compound	symmetry	system	theory	remark	result
AlAs$_2$B	P$\bar{4}$m2	Se incorporated on the As sublattice (SeAs) (next to 2 Al and 2 B), 1/16 substitution	DFT (r2SCAN)	-	calculated largest gap near E$_F$ 0.645 eV; calculated energy separation between the highest filled and lowest empty states 0.000 eV
BaKSb	P31m	Sn incorporated on the Sb sublattice (SnSb) (next to 3 Ba and 6 K), 1/18 substitution	r²SCAN+D3(BJ)	-	total spin magnetic moment of the cell 1 μ_B; largest local spin magnetic moment μ$_{spin}$ 0.506 μ_B
Ni$_5$Pd (10$\bar{1}$0) surface	P$\bar{3}$m1	slab thickness = 8.8 Å	SevenNet-0 (machine-learned potential)	-	surface energy σ 1.63 J/m2
CaPdZn11	P-1	neutral Zn vacancy (site 4 of 7), 26-atom cell, from the pure elements	PET-OMAD-S (machine-learned potential)	-	formation energy E$_f$ 0.87 eV
CoMo	Pmma	-	DFT (r2SCAN)	-	unit-cell edge length a 4.237 angstrom; b-axis lattice constant 2.619 angstrom; lattice constant c 4.565 angstrom; D$_{calc}$ 10.15 g cm⁻³; mean nearest-neighbour distance 2.572 angstrom; mean nearest-neighbour (NN) distance of cobalt for a coordination number of 12 2.611 angstrom
S$_{10}$Sn$_2$Ti$_2$Zr	P3m1	neutral S vacancy defect (VS) (site 7 of 10), supercell of 45 atoms	r²SCAN+D3(BJ)	-	avg. 1NN radial relaxation around the defect (+ outward, − inward) 0.004 angstrom; maximum atomic displacement in the host lattice 0.700 angstrom
6R-TaSe2	R3m	S substituting for Se (site 2 of 4), 1 in 16	PET-OMat-S (machine-learned potential)	doubtful: it includes the strain energy of another functional's geometry	energy of substitution -0.31 eV
AlGa$_2$P$_3$ (010) surface	Cc	slab thickness = 17.3 Å	DFT (LDA)	doubtful: it includes the strain energy of another functional's geometry	surface energy σ 1.08 J/m2
Ca$_2$MgNi$_4$Sb$_3$	P$\bar{4}$m2	-	r²SCAN+rVV10	-	density of electronic states g(E) within roughly 0.4 eV on either side of the Fermi level 0.530 states/eV per atom
Ti2WRu	P4/mmm	(110) surface, 4.3 Å film	DFT-PBEsol	-	density of electronic states g(E) within roughly 0.2 eV on either side of the Fermi level 1.254 states/eV per atom
ordered SnS$_{0.5}$Se$_{1.5}$	P3m1	neutral antisite Sn on the S sublattice (SnS) (site 1 of 2), supercell of 36 atoms	DFT (LDA)	-	calculated energy separation between the highest filled and lowest empty states 0.000 eV
Ni$_3$RhY$_4$	Pmm2	Fe incorporated on the Ni sublattice (FeNi) (site 1 of 3), 1/12 substitution	HSE12	-	density of electronic states g(E) within roughly 0.4 eV on either side of the Fermi level 0.489 states/eV per atom; spin polarisation near the Fermi level -1.47 %; total spin magnetic moment of the cell 2.218 μ_B; largest local spin magnetic moment μ$_{spin}$ 3.122 μ_B